First-principles data

crystal	case	functional	remark	energy change on moving the atom from the ninth to the third layer, beneath a dimer row [eV]
clean Si(001)-(2×1) surface with P as the topmost atomic layer	neutral Pb atom on Si's site, 2.36 nm² cell	rev-vdW-DF2//r2SCAN+rVV10	r2SCAN+rVV10 missed its lab check; includes a rearrangement of the surface	0.41